DFT-r2SCAN run on CdTiRbAs2 [Pbcm] finished: formation energy = -0.5 eV/atom
DFT-r2SCAN run on RhPd3Se4 [P2/m] (remark: the magnetic order is undecided) finished: magnetic moment = 0.1 μB/atom
r2SCAN+U+rVV10 run on ZrCr2NiO6 [P-1] finished: magnetic moment = 0.0 μB/atom
DFT-r2SCAN run on Ta2ZrC2 [R-3m] finished: formation energy = -0.8 eV/atom
G0W0 from r2SCAN run on Al4BeMgSi2N8 [P1] finished: calculated least direct gap by G0W0 with spin-orbit coupling = 6.77 eV, calculated excess of the least direct gap over the band gap by G0W0 with spin-orbit coupling = 0.11 eV
r2SCAN+rVV10 run on CoInIrS4 [Cm] finished: formation energy = -0.6 eV/atom
DFT-r2SCAN run on (100) CdLiNaGe surface [Pnma] finished: surface energy = 0.3 J/m2
r2SCAN+rVV10 run on V3As2Se3 [Pm] (remark: the magnetic order is undecided) finished: largest atomic moment = 2.25 μB, magnetisation = 0.02 T, size of the spin polarisation at Fermi level = 7 %
DFT-r2SCAN run on WTi3N6 [C2/m] finished: volume = 13 Å³/atom
r2SCAN+rVV10 run on Te2SeO9 [P-3c1] finished: shear modulus = 128 GPa, Young's modulus = 289 GPa
DFT-r2SCAN run on Ir2O3F [R-3m] finished: calculated band gap = 0.0 eV
DFT-r2SCAN run on AlTaCu2 [P3m1] finished: volume = 14 Å³/atom
DFT-r2SCAN run on Sn3Ta2Hf [C2/m] finished: density = 11.80 g/cm³, energy above competing phases = -14 meV/atom, states at Fermi level = 0.22 per eV per atom
a test of r2SCAN+U's magnetic order (no splitting calculated) run on RuTi2O6 [P-42_1m] (remark: not an altermagnet, but too close in energy to one to be ranked) finished: mean altermagnetic splitting in HSE06 = 0.000 eV
r2SCAN+U+rVV10 run on VCu2LiO4 [I-42m] finished: volume = 11 Å³/atom
r2SCAN+rVV10 run on Al3YSe6 [P1] finished: formation energy = -1.3 eV/atom
r2SCAN+rVV10 run on AgZn2GaS4 [Pmn21] finished: density = 4.47 g/cm³, energy above competing phases = 8 meV/atom, cohesive energy = 3.52 eV/atom
DFT-r2SCAN run on GeTcO4 [P2/c] finished: volume = 10 Å³/atom
r2SCAN+DMFT at 600 K with a fixed double counting run on Y2MoFe3 [R-3m], double counting: fixed, bands: r2scan, kelvin: 600 finished: magnetic ions' share of the states at the poorer edge of the gap by DMFT, taken as 0 if there is no gap or a wide band sets it = 0.00 %
DFT-r2SCAN run on Ru7C [R-3m] finished: volume = 13 Å³/atom
DFT-r2SCAN run on Mn6Nb2Ti4Ge [R-3m] finished: bulk modulus = 104 GPa
r2SCAN+U run on FeO [Pnma] finished: calculated band gap = 0.9 eV
DFT-r2SCAN run on ZrGaAuO4 [P-1] finished: calculated band gap = 0.7 eV
r2SCAN+U run on ZrFe2Ag2O5 [P6_3/mmc] finished: calculated band gap = 0.0 eV